DFT results

Within r2SCAN meta-GGA, a Ga atom (with a share of the trapped electrons; neighbours O at 1.86, 1.88 and 1.90 Å; nearest metal In at 2.64 Å; 2.19 Å from the defect) at an O vacancy holding one H (charge -1; as H on metal; the missing O was bonded to 2 Ga and 1 Zn; nearest metals Ga at 2.0 Å, Ga at 2.2 Å, In at 2.6 Å, Zn at 2.6 Å and Ga at 3.3 Å) in low-density non-crystalline InGaZnO4 (mass density 5.24 g/cm³) (remark: such values missed their lab check; a learned potential made the glass; it may ionize in a larger cell; metals trap two of the electrons, and in HSE06 such forms are almost never as stable as charge +1) is found to have a ⁷¹Ga quadrupolar coupling constant C_Q of 22.4 MHz and a quadrupolar asymmetry of 0.74.